Calculated properties

When a C atom (bonded to 2 H and O, and to Si of the surface) of intact adsorbed HCHO on clean (010)-oriented NiSi surface (Pnma convention, b shorter than a and c) (θ = 0.89 nm⁻²) is calculated with r2SCAN ΔSCF on r2SCAN+rVV10 geometries (remark: its lab check passed, but had no case like this; the thin slab distorts; the surface is metastable, as it has a lower form), the BE(C 1s) relative to the Fermi edge with single-line experimental calibration is 285.05 eV.

We ran r²SCAN on the Bi_La defect in hexagonal lanthanum oxide (μ_tot(q = -1) = 1 μB, μ_tot(q = -2) = 0 μB) (remark: one charge is never the lowest (negative U); the same atoms are lower as another defect) and found that its total mass-weighted distortion ΔQ (-1/-2) is 4.66 amu^½ Å and its largest atomic displacement between the -1 and -2 charge states is 0.34 Å.

We ran r2SCAN on HSE06 geometries on S on O's site next to Ta on Hf's site in monoclinic HfO2 (P21/c) (charge -1, spin 1, on the O site with 3 Hf at a mean 2.08 Å, about C1 symmetry, nucleus: S with 1 Ta at 2.33 Å, 3 Hf at 2.37 to 3.07 Å and 1 O at 2.68 Å, part of the defect, 2.33 Å from the atom with the most spin) (remark: the isotropic part lacks core polarization) and found that its isotropic ³³S hyperfine constant is -5.44 MHz and its anisotropic ³³S hyperfine parameter b (A∥ = a + 2b) is -0.54 MHz.

We ran r2SCAN+rVV10 + harmonic transition-state theory on rescaled rev-vdW-DF2 geometries and vibrations on H out-diffusion at the Si/Ti-terminated Ti5Si3(0001) surface (hydrogen at 2.1 atoms/nm², resurfacing from the most favorable site at most 2.15 Å deep to the most favorable surface site, quantum tunneling not included) (remark: not checked against measurements; the slab may have a lower magnetic state) and found that its log₁₀(k/s⁻¹) at 200 °C is 12.8, its log₁₀(k/s⁻¹) at 300 °C is 12.8 and its log₁₀(k/s⁻¹) at 400 °C is 12.8.

When Be_Al-C_N in aluminum nitride (AlN) (net charge 0 e) is calculated with r²SCAN (remark: such values missed their lab check, which had only other elements), the Al 2p ΔBE (initial state, defective minus perfect crystal, 3-atom average at 2.5 Å from the defect center) is -0.35 eV, the Al 2p ΔBE (initial state, defective minus perfect crystal, 3-atom average at 3.8 Å from the defect center) is 0.04 eV and the initial-state Al 2p core-level binding energy shift relative to the pristine crystal for an atom 4.1 Å from the defect center is 0.15 eV.

We ran optB88-vdW//rev-vdW-DF2 on the reaction MoOI* → MoO* + I* on Si-terminated Mo5Si3(110) (remark: this method puts whole depositions too far uphill) and found that its reaction energy for separately adsorbed reactants and products is 0.30 eV.

We ran RPBE on rescaled r2SCAN geometries on B hopping between interstitial positions in hafnium (Hf) (P6_3/mmc) (remark: the same calculation in r2SCAN missed its lab check on diffusivities) and found that its diffusion barrier in the (001) plane without zero-point correction is 2.07 eV and its migration energy E_m within the (001) plane including r2SCAN ZPE is 2.04 eV.

We ran detailed balance with unit sticking on rev-vdW-DF2 on Al(CH3CH(CH2)CH3)2(acac) adsorbed on Al/Cu-terminated η2-CuAl(001) (axes b < c < a) (acac: acetylacetonate) (remark: this method missed its lab check on binding energies) and found that its log10 of the desorption rate constant in s⁻¹ at 200 °C is -4.9, its log10 of the desorption rate constant in s⁻¹ at 300 °C is -0.4 and its log10 of the desorption rate constant in s⁻¹ at 400 °C is 2.7.

When the reaction Si-Si + H2 → Si-H + H-Si of one molecule with one Si-Si bond in silicon-rich amorphous SiN:H network in which H makes up 13% of the atoms (Si52N56H16 cell) (at one 2.37 Å bond picked as typical, with the attacked Si bonded to 1 H, 2 N and 1 Si, and the leaving Si to 2 N and 2 Si at angles of 105°, 115° and 124° to the bond, at the transition state) is calculated with r2SCAN+rVV10 (remark: the glass is a bond-switching model; other bonds change too; the highest of 2 saddles; a higher saddle may lie on the way), the partial charge of the attacked silicon from Bader analysis is 2.44 e, the QTAIM charge of the leaving Si atom is 1.60 e, the q_Bader(attacking H of the molecule) is -0.01 e and the net Bader charge on the transferring H is -0.28 e.

We ran HSE on Cu on Ta's site in ferroelectric LiTaO3 (R3c) (remark: this method missed its lab check on levels) and found that its PL band width W(300 K) for electron capture by the -2 state is 0.73 eV.

We ran HSE06-D3(BJ)//r2SCAN+rVV10 on the etch step (*Si)SiCl3 → *SiCl + SiCl2(g) (SiCl2 leaving; once the site has reacted with 2 HCl) on Si0.5Ge0.5(100)-(2×1), with one Cl on each dimer atom (at the Si that starts bonded to Cl at 2.04, Cl at 2.04, Cl at 2.04 and Si at 2.38 Å, whose 2.04 Å bond breaks, whose 2.38 Å bond breaks, 1.22 nm² cell) (remark: includes the strain of a crowded layer; its k-points omit Γ, so the gap may be too wide; may include the relief of strain in an etched pit; one random arrangement of the alloy) and found that its theoretical thin-slab band gap including surface states after the reaction step and removal of any gaseous product is 2.09 eV, its position of the slab's highest occupied electronic level after the step and loss of any gaseous product (vacuum level set to zero) is -6.57 eV and its E_LUMO − E_vac of the slab (after the step, any gaseous product desorbed) is -4.48 eV.

We ran r²SCAN on magnesium-doped silicon (Fd-3m) with a substitutional dopant concentration of 3.9×10²⁰ cm⁻³ (0.781 at.%) (neutral dopants in a periodic supercell, undoped r2SCAN lattice parameters) (remark: not checked against measurements) and found that its theoretical change in E_g due only to the lattice strain from the dopants is 0.007 eV.

When B/Lu co-substituted AlN in the layered hexagonal phase, kept flat, with cation-site fractions of 4.17% and 4.17%, respectively (zero external stress, random alloy modelled by one Al44B2Lu2N48 SQS) is calculated with HSE06 on r2SCAN+rVV10 geometries (remark: not checked against measurements), the energy relative to the wurtzite-type (B4) structure is 252.9 meV per formula unit.

When a surface O atom (bonded to Ga, and to Si of the adsorbate; 0.3 Å below the adsorbate-free surface's top heavy atom; one of 2 alike) beside the adsorbed product of the step O-H* + O-SiH(NMe2)2* → (O)2SiH(NMe2)* + HNMe2 (earlier: SiH(NMe2)3 binds at O-H and loses NMe2 as HNMe2) on OH-terminated amorphous InGaZnO4 (6.9 OH nm⁻²) (θ = 0.86 nm⁻²) is calculated with r2SCAN+rVV10 (remark: one small patch, and a learned potential made the glass; the surface is metastable, as it has a lower form; the product may have lower forms), the length of the O–Ga bond is 1.81 Å and the O(surface)-Si(adsorbate) bond distance is 1.62 Å.

When the reaction Si-O + H2S → Si-SH + H-O of one molecule with one Si-O bond in organosilica glass (SiCOH) with equimolar CH3 and Si (model composition Si22C22O33H66) (scissile bond of 1.63 Å chosen to give a low-energy transition structure, attacked Si center bearing 3 O and 1 C, departing O 2-fold coordinated by Si with a bond angle of 132°) is calculated with r2SCAN+rVV10 (remark: this method missed its lab check on reaction energies; the glass is a bond-switching model), the reaction energy ΔE referenced to the isolated molecule and the bare glass, negative if favorable is 0.62 eV.

We ran harmonic transition-state theory on rev-vdW-DF2 on H2* → 2 H* on MeCp-precovered Ir(211) (2.2 MeCp nm⁻²) (surface cell area 1.82 nm²) (remark: this method missed its lab check on clean surfaces' barriers; the barrier may be too high, as the path starts above the reactants' lowest state; the saddle is mainly another motion than the bond's breaking) and found that its log10 of the reverse rate coefficient in s⁻¹ per surface site at 300 °C, for unit coverages of the reacting species is -0.5 and its base-10 logarithm of the reaction probability per incident gas molecule at 300 °C, if not blocked by the layer is -4.8.